DFT results

We ran optB88-vdW on a (10-10)-oriented surface of rhombohedral Mg4IrRh3 (R-3m) (6.3 Å thick layer) (remark: doubtful: it includes the strain energy of another functional's geometry) and found that its surface energy is 1.9 J/m².